First-principles data

According to r²SCAN, Ga3Al3N5P (space group Pmm2) (-1.5% uniaxial strain along [010]) has a calculated VBM–CBM gap of 0.00 eV.
At the r²SCAN level, orthorhombic Ag2In4BiSbTe4 (space group C222) shows a calculated VBM–CBM gap of 0.00 eV.
At the r²SCAN+rVV10 level, monoclinic SnSTe (space group P21/m) shows a calculated VBM–CBM gap of 0.00 eV.
According to HSE06, tetragonal Pb6CdS7 (space group I4/mmm) ((001) biaxial strain, ε = -1%) has a calculated VBM–CBM gap of 1.18 eV.
According to HISS+SOC, α-niobium dioxide (space group I41/a) has a calculated VBM–CBM gap of 1.99 eV. In the lab, NbO2 (I41/a) shows a band gap of 0.88 eV.
At the HSE06 level, monoclinic C3H6CrN2O6 (space group P21/m) ((001) biaxial strain, ε = -0.75%) shows a calculated VBM–CBM gap of 2.84 eV.
At the HSE12 level, orthorhombic Sr2Pd3Ag4 (space group Fmmm) shows a calculated VBM–CBM gap of 0.00 eV.
At the HSEsol level, monoclinic CaAl2SiO6 (space group Cc) shows a calculated VBM–CBM gap of 6.53 eV.
At the r²SCAN level, rhombohedral Ba6Re2N6O (space group R-3) ((0001) biaxial strain, ε = -0.8%) shows a calculated VBM–CBM gap of 0.00 eV.
According to HSE06, triclinic WSeBr2I2 (space group P1) has a calculated VBM–CBM gap of 1.33 eV.
According to PBEsol, orthorhombic Tl2PdO2 (space group Immm) has a calculated VBM–CBM gap of 0.00 eV.
At the HSE06 level, monoclinic BaSn2O3 (space group C2/c) shows a calculated VBM–CBM gap of 1.74 eV.